First-principles data

Crystal & Space group & Method & Remark & Result \\
\hline
C$_{10}$H$_{12}$CdN$_{10}$O$_{12}$ & P$\bar{1}$ & r2SCAN+rVV10 & - & cadmium electric field gradient (V$_{zz}$) 9.55 ×10²¹ V/m²; asymmetry parameter of the electric field gradient at Cd 0.30 \\
As$_2$C$_2$NbV$_3$ & P3m1 & DFT-r2SCAN & - & L* value 78; CIELAB a* (+ red, − green) -1; CIELAB yellow-blue coordinate b* 10; chroma C* 10 \\
Al$_2$GaO$_6$V & R3 & r2SCAN+U & - & ΔH$_f$ -2.84 eV/atom \\
AuBa$_2$Ga$_4$Pd$_3$ & P$\bar{4}$m2 & DFT-r2SCAN & metallic, and in good metals electrons carry most of the heat & Pugh ratio (K/G) 5.14; longitudinal sound velocity 3.37 km/s; transverse sound velocity 1.32 km/s; Debye velocity 1.50 km/s; θ$_D$ 160 K; minimum lattice thermal conductivity κ$_{min}$ 0.43 W/m·K \\
GaLaSe$_2$ & Cm & r2SCAN+rVV10 shifted to the HSE06 gap & - & refractive index extrapolated to infinite wavelength 3.34; electronic contribution to the dielectric constant 11.2; n at 589 nm 4.28; long-wavelength refractive-index anisotropy 0.331; birefringence at a wavelength of 589 nm 0.390; absorption threshold for vertical transitions at α = 1 μm⁻¹ 1.56 eV \\
C$_6$TaV$_5$ & C2/m & DFT-r2SCAN & - & relative change in magnetic moment per unit volumetric strain, (dM/M)/(dV/V) 11.6; incompressibility K 303 GPa \\
Ba3InCmS6 & R-3c & r2SCAN+rVV10 & - & average volume per atom 26.8 Å³ per atom \\
C$_{15}$H$_{15}$F$_2$N$_3$O$_4$S & P$\bar{1}$ & r2SCAN+rVV10 & - & E(VB) − E(VB−1) 0.00 eV \\